{"compound": "Bi2Te2S", "space_group": "C2/m", "method": "rev-vdW-DF2", "Voigt–Reuss–Hill shear modulus [GPa]": 19.73, "VRH Young's modulus [GPa]": 49.15, "Poisson's ratio from the Hill-averaged bulk and shear moduli": 0.245}
{"compound": "Sc2Ti2CBi2", "space_group": "I4/mmm", "method": "PET-MAD-S 1.6 (machine-learned potential)", "Voigt–Reuss–Hill shear modulus [GPa]": 34.47, "VRH Young's modulus [GPa]": 90.01, "C11 [GPa]": 148.2, "C12 [GPa]": 55.09, "C13 [GPa]": 32.23, "C33 [GPa]": 159.5}
{"compound": "Sc2AlIn3N6", "space_group": "P31m", "method": "PET-MAD-S 1.6 (machine-learned potential)", "Voigt–Reuss–Hill shear modulus [GPa]": 58.52, "VRH Young's modulus [GPa]": 155.2, "max. Γ phonon freq. (computed cell) [cm^-1]": 663.7, "energy of mixing ΔE_mix (reference states: AlInN2 and ScInN2, both in space group P3m1) [meV/atom]": -3.266, "Poisson's ratio from the Hill-averaged bulk and shear moduli": 0.326, "longitudinal wave speed cL in a polycrystal [km s⁻¹]": 6.541}
{"compound": "SrPbAl2O6", "space_group": "Fm-3m", "method": "MACE-MPA-0 (machine-learned potential)", "Voigt–Reuss–Hill shear modulus [GPa]": 67.22, "VRH Young's modulus [GPa]": 171.8, "max. Γ phonon freq. (computed cell) [cm^-1]": 669.0, "Poisson's ratio from the Hill-averaged bulk and shear moduli": 0.278, "longitudinal wave speed cL in a polycrystal [km s⁻¹]": 5.768, "aggregate shear-wave velocity VS [km s⁻¹]": 3.200}
{"compound": "Ba2SrAl2As4", "space_group": "C2/m", "method": "PBEsol", "Voigt–Reuss–Hill shear modulus [GPa]": 24.27, "VRH Young's modulus [GPa]": 60.97, "Poisson's ratio from the Hill-averaged bulk and shear moduli": 0.256, "longitudinal wave speed cL in a polycrystal [km s⁻¹]": 3.912, "aggregate shear-wave velocity VS [km s⁻¹]": 2.240, "ΘD (elastic) [K]": 246.0}
{"compound": "Zr2MoO6", "space_group": "C2/m", "method": "MACE-MPA-0+D3(BJ) (machine-learned potential)", "Voigt–Reuss–Hill shear modulus [GPa]": 82.10, "VRH Young's modulus [GPa]": 216.6, "Poisson's ratio from the Hill-averaged bulk and shear moduli": 0.319, "longitudinal wave speed cL in a polycrystal [km s⁻¹]": 7.242, "aggregate shear-wave velocity VS [km s⁻¹]": 3.732, "ΘD (elastic) [K]": 547.7}
{"compound": "Cs2NiPdC4N4Br2", "space_group": "I4/mmm", "method": "r2SCAN", "Voigt–Reuss–Hill shear modulus [GPa]": 11.88, "VRH Young's modulus [GPa]": 31.87, "C11 [GPa]": 94.12, "C12 [GPa]": 69.42, "C13 [GPa]": 7.88, "C33 [GPa]": 28.78}
{"compound": "RhGaO4", "space_group": "I4_1md", "method": "SevenNet-l3i5 (machine-learned potential)", "Voigt–Reuss–Hill shear modulus [GPa]": 64.93, "VRH Young's modulus [GPa]": 175.2, "C11 [GPa]": 332.0, "C12 [GPa]": 61.09, "C13 [GPa]": 154.4, "C33 [GPa]": 379.1}
{"compound": "Ti4V3C3N4", "space_group": "R3m", "method": "MACE-MPA-0 (machine-learned potential)", "Voigt–Reuss–Hill shear modulus [GPa]": 177.1, "VRH Young's modulus [GPa]": 439.9, "C11 [GPa]": 521.3, "C12 [GPa]": 169.0, "C13 [GPa]": 183.2, "C33 [GPa]": 447.3}
{"compound": "ScAuSnS4", "space_group": "Imma", "method": "MACE-MPA-0+D3(BJ) (machine-learned potential)", "Voigt–Reuss–Hill shear modulus [GPa]": 18.21, "VRH Young's modulus [GPa]": 51.26, "max. Γ phonon freq. (computed cell) [cm^-1]": 365.8, "Poisson's ratio from the Hill-averaged bulk and shear moduli": 0.407, "longitudinal wave speed cL in a polycrystal [km s⁻¹]": 4.647, "aggregate shear-wave velocity VS [km s⁻¹]": 1.839}
{"compound": "TaNb4Ru5", "space_group": "P4/m", "method": "PET-OMAD-S (machine-learned potential)", "Voigt–Reuss–Hill shear modulus [GPa]": 53.27, "VRH Young's modulus [GPa]": 148.8, "C11 [GPa]": 310.5, "C12 [GPa]": 230.8, "C13 [GPa]": 179.5, "C33 [GPa]": 360.7}
{"compound": "Si2Ge", "space_group": "P4_32_12", "method": "r2SCAN", "Voigt–Reuss–Hill shear modulus [GPa]": 65.55, "VRH Young's modulus [GPa]": 154.3, "C11 [GPa]": 206.9, "C12 [GPa]": 21.47, "C13 [GPa]": 36.97, "C33 [GPa]": 124.8}